Calculated properties

PBE run on HfSn₂STe₄Se, isolated sheet (remark: doubtful: it includes the strain energy of another functional's geometry) finished: mixing energy relative to isostructural HfSn₂SSe₅ and HfSn₂STe₅ sheets = 7.308 meV atom⁻¹